Calculated properties

Q: What does r2SCAN+rVV10 give for the reaction Hf(NMe2)4 → Hf(NMe2)3* + NMe2* (dissociative adsorption) on bare W(110) (1.13 nm² cell) (remark: not checked against measurements)?
A: The reactant adsorption energy (negative if bound) is -4.02 eV, the reaction energy with the separated reactants as the zero of energy, to the product is -3.60 eV and the reaction energy at the most stable site found, from separated reactants to product is -4.24 eV.

Task: estimate the DFT-HSE06 result for an oxygen self-interstitial in bixbyite indium sesquioxide [Ia-3, cubic] (charge -1, spin 1/2, about C1 symmetry, nucleus: In with 7 O at 2.14 to 2.38 Å, 2.38 Å from the atom with the most spin) (remark: this charge is never the stable one; the isotropic part lacks core polarization).
Answer: smallest-magnitude principal component of the indium-115 hyperfine interaction -148 MHz, principal ¹¹⁵In hyperfine coupling constant of intermediate magnitude -161 MHz and ¹¹⁵In HFC tensor principal value of greatest magnitude -162 MHz

Task: estimate the transition-state theory on r2SCAN+rVV10 result for the reaction Ge2H6 → GeH2(GeH3)* + H* (opening one of the surface's Si-Si bonds) on H-capped silicon (100)-(2×1) surface, one H on each atom of the dimers (10 Pa gas pressure, 1.18 nm² cell) (remark: this method missed its lab check on sticking probabilities).
Answer: log10 of net reaction events per site per second at 150 °C, disregarding competing reactions -21.9, log10 of net reaction events per site per second at 250 °C, disregarding competing reactions -17.6, log10 of net reaction events per site per second at 350 °C, disregarding competing reactions -14.6 and log10 of net reaction events per site per second at 450 °C, disregarding competing reactions -12.4

Q: What does r2SCAN+rVV10 give for the reaction O-[C3H9Si]* + MoCl5 → O-MoCl4* + [C3H9Si]Cl at a full inhibitor layer of (dimethylamino)trimethylsilane (bound by SiMe3(NMe2) + H* → SiC3H9* + C2H7N; 2.5 per nm²) on disordered RuO2/Ru(0001) with 3.8 OH nm⁻², a stand-in for ruthenium's native oxide (1.57 nm² periodic slab model) (remark: not checked against measurements; one patch of a glass that a learned potential made; other bonds change too)?
A: The reaction energy from the separated reactants to the adsorbed products is -1.89 eV and the energy of the separated products relative to the separated reactants is -1.55 eV.

Task: estimate the HSE06 on r2SCAN+rVV10 geometries result for the (10-10)-oriented 180° domain wall in Al0.574Sc0.213Y0.213N with the wurtzite structure (IDB* zigzag wall, one random alloy configuration, 216-site supercell) (remark: not checked against measurements).
Answer: domain-wall energy 171 mJ/m² and mean barrier for uniform one-step translation of the domain wall without kinks or nuclei 231 mJ/m²

Task: estimate the PBEsol + a Boltzmann-Landauer line model result for a polycrystalline fcc Al interconnect line with no liner (trench twice as deep as wide, 295 K, diffuse walls, grains as long as the conductor is wide) (remark: not checked against measurements; some of the line model's inputs missed their lab checks).
Answer: R_line per unit length at trench CD = 8 nm 871 Ω/μm, R_line per unit length at trench CD = 10 nm 469 Ω/μm, R_line per unit length at trench CD = 15 nm 156 Ω/μm, R_line per unit length at trench CD = 20 nm 72.9 Ω/μm and R_line per unit length at trench CD = 50 nm 7.40 Ω/μm

Task: estimate the r2SCAN+rVV10 result for an interstitial argon atom in tungstenite (tungsten(IV) sulfide) [P63/mmc, hexagonal].
Answer: closest argon–sulfur distance, charge state 0 2.64 Å

Task: estimate the DFT-PBEsol result for atomic selenium adsorbed on the (111) surface of Cu (copper) [Fm-3m, cubic] (step adsorption of Se on unreconstructed Cu(557), A steps ({100} microfacets), 12.4 Å wide terraces, 1 Se per 7.6 Å of step, binding to 2 Cu in the edge row, 2 at the step bottom and 1 in the terrace) (remark: converged only to about 0.04 eV).
Answer: work-function shift Δφ with respect to the clean surface 0.09 eV

Task: estimate the CCSD(T)//ωB97X-D3(BJ) result for the gas-phase ion-pair formation e⁻ + Zn(allyl)Cl → ZnCl⁻ + allyl⁺ + e⁻ (remark: not checked against measurements).
Answer: thermodynamic threshold energy at 0 K 8.59 eV

Task: estimate the CCSD(T)//PBE0-D3(BJ) result for the gas-phase reaction BH2I → BI + H2 (remark: not checked against measurements).
Answer: molar enthalpy of reaction at 298 K 272.4 kJ mol⁻¹

Task: estimate the B2GP-PLYP-D3(BJ)//ωB97X-D3(BJ) result for the gas-phase dissociative electron attachment e⁻ + MoO2Et → Mo(O)Et + O⁻ (remark: not checked against measurements).
Answer: thermodynamic threshold energy at 0 K 5.66 eV

Q: What does r2SCAN+rVV10 give for a free-standing (110)-cut slab of CaF₂-type CeO2 (Fm-3m) containing 8 cation planes (4 HF adsorbed on each surface per 42 Å² cell) (remark: not checked against measurements; sensitive to the arrangement of H)?
A: The magnitude of the vacuum-level step across the film is 0.01 eV and the ionization energy shift with respect to the bare film (referenced to the bulk band edge, average of both faces) is 2.16 eV.

Q: What does TASK give for AlOs [Pm-3m, cubic] (remark: not checked against measurements)?
A: The combined area of the spin-up and spin-down Fermi surfaces is 54.8 Å⁻², the vF (Fermi-surface average) is 8.89 ×10⁵ m/s and the g(EF), electronic density of states per atom at the Fermi level is 0.591 states/(eV atom).

Task: estimate the DFT-r2SCAN result for a freestanding (100) thin film (t = 0.66 nm) of CoSi (cobalt monosilicide) [P213, cubic] (12 atomic layers, Co/Si termination on both surfaces, each cut 0.87 Å above the next Co/Si layer, ordered N adlayer on the top surface at 5.2 atoms/nm², T = 300 K, transport along the lower-conductance in-plane <100> direction) (remark: not checked against measurements; magnetic here, unlike the bulk, perhaps spuriously; functionals differ widely on its moments).
Answer: Sharvin conductance per unit width with EF shifted by -0.2 eV 1.94 G₀/nm, Sharvin conductance per unit width with EF shifted by -0.1 eV 2.20 G₀/nm, Sharvin conductance per unit width with EF shifted by +0.1 eV 1.93 G₀/nm and Sharvin conductance per unit width with EF shifted by +0.2 eV 2.07 G₀/nm

Q: What does PW6B95-D3(BJ)//ωB97X-D3(BJ) give for the reactant complex of the gas-phase protolysis MoOCl4 + N2H4 → MoO(NH2NH)Cl3 + HCl (singlet) (remark: not checked against measurements)?
A: The relative enthalpy ΔH at 298 K (isolated reactants taken as zero) is -88.0 kJ mol⁻¹.

Task: estimate the harmonic transition-state theory on RPBE//rev-vdW-DF2 result for the cleavage of one H atom from adsorbed CHNH to form HCN* and H* on the Sc/Si termination of ScSi(010) (axes chosen so that c < a < b).
Answer: decadic logarithm of the forward rate coefficient in s⁻¹ at 200 °C 0.7, decadic logarithm of the forward rate coefficient in s⁻¹ at 300 °C 2.9, decadic logarithm of the forward rate coefficient in s⁻¹ at 400 °C 4.5 and log10(k_rev/s⁻¹) at 300 °C, per site at unit coverages -0.1